1. orthorhombic Pt2FeGe in Fmmm: r²SCAN formation enthalpy -0.3 eV/atom
2. triclinic ErPSe4 in P-1: r²SCAN+rVV10 average Bader charge of Er 1.90 e, average Bader charge of P 0.51 e, average Bader charge of Se -0.60 e
3. triclinic Ca2MoN3 in P-1: r²SCAN shifted to the HSE06 gap n∞ 2.56, electronic contribution to the dielectric constant 6.54, real part of the complex refractive index at 589 nm 2.87, long-wavelength Δn 0.290, refractive-index anisotropy at 589 nm 0.292, lowest photon energy with direct absorption coefficient α_dir ≥ 1 μm⁻¹ 2.04 eV
4. Tl6SeS2 in P31m: r²SCAN+rVV10 ratio of bulk to shear moduli (K/G) 2.25, longitudinal sound velocity 2.05 km/s, vt 1.08 km/s, average acoustic velocity 1.21 km/s, θD 117 K, minimum lattice thermal conductivity κ_min 0.25 W m⁻¹ K⁻¹